First-principles data

alpha-quartz SiO2, As–Zr complex (As(Si)–Zr(Si)), net spin 1 μB at charge 0 and 0 μB at charge -1 / HISS + one-dimensional multiphonon theory with HSE06 coupling (remark: one charge is never the lowest (negative U); such values missed their lab check badly, and real capture can be far faster) / σ_n (direct multiphonon, 300 K, q = 0) 5.1e-21 cm²
cubic Cu2O (Pn-3m), H at an interstitial site (H(i)), net spin 0 μB at charge +1 and 1 μB at charge 0, in a metastable form at charge 0 / HSE06 + one-dimensional multiphonon theory (remark: one vibration describes it poorly; from an extrapolated curve; near or past the s-wave limit, so it only shows fast capture; such values missed their lab check badly, and real capture can be far faster) / σ_n (direct multiphonon, 300 K, q = +1) 4.6e-12 cm² / σ_n (direct multiphonon, 150 K, q = +1) 9.6e-12 cm² / σ_n (direct multiphonon, 450 K, q = +1) 2.9e-12 cm² / direct multiphonon rate coefficient for electron capture at T = 300 K into the defect with initial charge q = +1 5.9e-05 cm³/s / thermal activation energy of σ_n near 300 K, electron capture at q = +1 -0.03 eV
monoclinic ZnGaInO4 (P2/m), Sn–vacancy complex (Sn(Ga)–V(In)), with its cations ordered, on the In site with 6 O neighbours at a mean 2.19 Å, net spin 2 μB at charge 0 and 1 μB at charge -1 / DD-r2SCAN + one-dimensional multiphonon theory with HSE06 coupling (remark: one charge is never the lowest (negative U); the same atoms are lower as another defect; from an extrapolated curve; near or past the s-wave limit, so it only shows fast capture; such values missed their lab check badly, and real capture can be far faster) / hole capture cross-section σ_p at 300 K via direct multiphonon emission, defect charge q = -1 before capture 1.6e-14 cm²
cubic Sc2O3 (Ia-3), vacancy of Sc, on the Sc site with 6 O neighbours at a mean 2.12 Å, net spin 1 μB at charge -2 and 0 μB at charge -3 / HSE06 + one-dimensional multiphonon theory (remark: one charge is never the lowest (negative U); the carrier changes its orbital on the way; from an extrapolated curve; other routes probably dominate; such values missed their lab check badly, and real capture can be far faster) / hole capture cross-section σ_p at 300 K via direct multiphonon emission, defect charge q = -3 before capture 2.7e-15 cm² / hole capture cross-section σ_p at 150 K via direct multiphonon emission, defect charge q = -3 before capture 5e-15 cm² / hole capture cross-section σ_p at 450 K via direct multiphonon emission, defect charge q = -3 before capture 2e-15 cm² / direct multiphonon hole capture coefficient at 300 K for the defect in charge state -3 1.2e-08 cm³/s / apparent activation energy E_σ for hole capture at charge -3, from the cross-section near 300 K -0.02 eV
ZnSe, Se-site vacancy (V(Se)), net spin 0 μB at charge +2 and 1 μB at charge +1 / DD-r2SCAN + one-dimensional multiphonon theory with HSE06 coupling (remark: one charge is never the lowest (negative U); one vibration describes it poorly; from an extrapolated curve; near or past the s-wave limit, so it only shows fast capture; such values missed their lab check badly, and real capture can be far faster) / σ_n (direct multiphonon, 300 K, q = +2) 7e-12 cm²
4H-SiC, B–Mg complex (B(C)–Mg(Si)), on the quasi-cubic site of C and the quasi-cubic site of Si, net spin 1 μB at charge -2 and 0 μB at charge -3 / HSE06 + one-dimensional multiphonon theory (remark: the pair isn't bound at some charges; such values missed their lab check badly, and real capture can be far faster) / σ_n (direct multiphonon, 300 K, q = -2) 3.2e-20 cm² / σ_n (direct multiphonon, 150 K, q = -2) 2.8e-21 cm² / σ_n (direct multiphonon, 450 K, q = -2) 1e-19 cm² / direct multiphonon rate coefficient for electron capture at T = 300 K into the defect with initial charge q = -2 6.3e-13 cm³/s / thermal activation energy of σ_n near 300 K, electron capture at q = -2 0.08 eV
β-Si3N4 (P63/m), B on Si's site next to C on Si's site, net spin 1 μB at charge 0 and 0 μB at charge -1, in a metastable form at charge -1 / DD-r2SCAN + one-dimensional multiphonon theory with HSE06 coupling (remark: the pair isn't bound at some charges; from an extrapolated curve; such values missed their lab check badly, and real capture can be far faster) / hole capture cross-section σ_p at 300 K via direct multiphonon emission, defect charge q = -1 before capture 1.4e-16 cm²
monoclinic HfO2, In–H complex (In(Hf)–H(i)), net spin 1 μB at charge -1 and 0 μB at charge -2, in a metastable form at charge -1 / HSE06 + one-dimensional multiphonon theory (remark: one charge is never the lowest (negative U); the pair isn't bound at some charges; from an extrapolated curve; such values missed their lab check badly, and real capture can be far faster) / σ_n (direct multiphonon, 300 K, q = -1) 1.2e-18 cm² / σ_n (direct multiphonon, 150 K, q = -1) 2e-19 cm² / σ_n (direct multiphonon, 450 K, q = -1) 2.6e-18 cm² / direct multiphonon rate coefficient for electron capture at T = 300 K into the defect with initial charge q = -1 1.1e-11 cm³/s / thermal activation energy of σ_n near 300 K, electron capture at q = -1 0.06 eV
sinoite (Si2N2O), Sc substitutional on Si (Sc(Si)), net spin 1 μB at charge 0 and 0 μB at charge -1 / r2SCAN + one-dimensional multiphonon theory with HSE06 coupling (remark: from an extrapolated curve; near or past the s-wave limit, so it only shows fast capture; such values missed their lab check badly, and real capture can be far faster) / hole capture cross-section σ_p at 300 K via direct multiphonon emission, defect charge q = -1 before capture 8.6e-13 cm²
zircon-type ZrSiO4, O-site vacancy (V(O)), net spin 0 μB at charge 0 and 1 μB at charge -1 / HISS + one-dimensional multiphonon theory with HSE06 coupling (remark: such values missed their lab check badly, and real capture can be far faster) / σ_n (direct multiphonon, 300 K, q = 0) 3.9e-15 cm²
MgO, O interstitial (O(i)), net spin 1 μB at charge -1 and 0 μB at charge -2 / HSE06 + one-dimensional multiphonon theory (remark: one charge is never the lowest (negative U); the carrier changes its orbital on the way; one vibration describes it poorly; from an extrapolated curve; other routes probably dominate; such values missed their lab check badly, and real capture can be far faster) / hole capture cross-section σ_p at 300 K via direct multiphonon emission, defect charge q = -2 before capture 4.6e-24 cm² / hole capture cross-section σ_p at 150 K via direct multiphonon emission, defect charge q = -2 before capture 2.1e-24 cm² / hole capture cross-section σ_p at 450 K via direct multiphonon emission, defect charge q = -2 before capture 2.5e-23 cm² / direct multiphonon hole capture coefficient at 300 K for the defect in charge state -2 3.5e-17 cm³/s / apparent activation energy E_σ for hole capture at charge -2, from the cross-section near 300 K 0.08 eV
hexagonal La2O3 (P-3m1), Sn on La's site, net spin 1 μB at charge -2 and 0 μB at charge -3 / r2SCAN + one-dimensional multiphonon theory with HSE06 coupling (remark: one charge is never the lowest (negative U); the same atoms are lower as another defect; such values missed their lab check badly, and real capture can be far faster) / σ_n (direct multiphonon, 300 K, q = -2) 1.3e-17 cm²